Calculated properties

1. thermal atomic layer deposition of ruthenium on the Ru(10-11) surface with Ru(dmbd)(CO)3 followed by O2 and then H2, doses: 10 Pa for 2 s then 100 Pa for 10 s then 100 Pa for 10 s, with 5 s purges, dmbd: 2,3-dimethylbutadiene: a mean-field microkinetic model on rev-vdW-DF2 (worse than guessing on published processes) (remark: this model missed its lab check; the precursor already loosens a ligand as it lands; the model has no sink for the precursor's carbon, so any that stays limits growth; saturation is unsure, as dense layers rebuild the surface; self-limited growth) net per-cycle Ru growth at 100 °C 1.6 atoms/nm², net per-cycle Ru growth at 300 °C 2.7 atoms/nm², net per-cycle Ru growth at 400 °C 3.0 atoms/nm²